DFT results

Within hybrid DFT (HSE06), KCdSbBrCl5 (space group P1) is found to have a calculated smallest valence-to-conduction band gap at the same k-point of 4.226 eV.
MgZn3Se4 (space group P3m1) (on the lattice of MgZn3S4) was studied in hybrid DFT (HSE06), where its calculated smallest valence-to-conduction band gap at the same k-point equals 3.259 eV.
KCuCl2 (space group R-3m) ((0001) biaxial strain, ε = +2%) was studied in hybrid DFT (HSE06), where its calculated smallest valence-to-conduction band gap at the same k-point equals 5.073 eV.
Within hybrid DFT (HSE06), AgTlI2 (space group I4/mcm) (at 2 GPa) is found to have a calculated smallest valence-to-conduction band gap at the same k-point of 1.932 eV.